AlCl adsorbed on Al/Rh-terminated RhAl(110) precovered with 4.9 AlCl per nm², 1.01 nm² cell by rev-vdW-DF2 → net charge of the adsorbed species by Bader analysis 0.95 e, change in work function due to adsorption -0.52 eV, upper end of the adsorbate's harmonic vibrational spectrum 546 1/cm
CH2 adsorbed on the (0001) surface of ruthenium precovered with 0.6 p-cymene per nm², 1.59 nm² cell, cymene: p-cymene by rev-vdW-DF2 → net charge of the adsorbed species by Bader analysis -0.48 e, change in work function due to adsorption -0.11 eV, upper end of the adsorbate's harmonic vibrational spectrum 2943 1/cm
CH3OH on Ir(211) with 12.8 preadsorbed F atoms per nm², 1.09 nm² cell by rev-vdW-DF2 → net charge of the adsorbed species by Bader analysis 0.28 e, change in work function due to adsorption -0.39 eV, upper end of the adsorbate's harmonic vibrational spectrum 3120 1/cm
Al(N(CH3)2)F adsorbate on the Ni2Al3(10-11) slab with a terminating Al layer by rev-vdW-DF2 → net charge of the adsorbed species by Bader analysis -0.64 e, work function shift on adsorption at 1 adsorbate per 1.21 nm² 0.24 eV, upper end of the adsorbate's harmonic vibrational spectrum 2991 1/cm
atomic W adsorbed on Si-terminated tetragonal WSi2(112) precovered with 14.5 F per nm², 1.24 nm² cell by rev-vdW-DF2 (remark: the surface itself rearranges; the layer rearranges into a lower form than its reference; an adsorbed state may be short-lived; the layer has a lower arrangement that the search missed; may include a further rebuilding of the surface) → net charge of the adsorbed species by Bader analysis 0.81 e, change in work function due to adsorption -0.18 eV, upper end of the adsorbate's harmonic vibrational spectrum 196 1/cm
SiH adsorbed on Si-terminated Mo3Si(110) precovered with 5.9 O per nm², 1.35 nm² cell by rev-vdW-DF2 → net charge of the adsorbed species by Bader analysis -0.10 e, change in work function due to adsorption -0.03 eV, upper end of the adsorbate's harmonic vibrational spectrum 2135 1/cm
ZnEt2 adsorbed on fluorinated α-Al2O3(1-102), with 8.2 terminal F and 8.2 bridging F per nm², coverage 0.82 per nm², intact by r²SCAN+rVV10 (remark: the surface is metastable, as it has a lower form; at best metastable, as a reacted form is lower in r2SCAN+rVV10) → net charge of the adsorbed species by Bader partitioning 0.05 e, adsorption-induced vacuum level shift -0.04 eV
MoCp2Cl2 adsorbed on Mo(110) precovered with 14.3 Zn per nm², 1.75 nm² cell by rev-vdW-DF2 → net charge of the adsorbed species by Bader analysis -0.17 e, change in work function due to adsorption -1.53 eV, upper end of the adsorbate's harmonic vibrational spectrum 3186 1/cm